With optB88-vdW, we obtain for a (100)-oriented surface of tetragonal Ba-Y-Bi compound BaYBi (space group I4/mmm) (film thickness 9.8 Å) a density of states within about 0.2 eV of the Fermi level of 1.178 states/eV per atom.
Calculations on a (11-20)-oriented surface of hexagonal Sr-Zn-Ga compound SrZnGa (space group P6₃/mmc) (film thickness 6.8 Å) with HSE06 (remark: doubtful) yield a density of states within about 0.2 eV of the Fermi level of 0.615 states/eV per atom.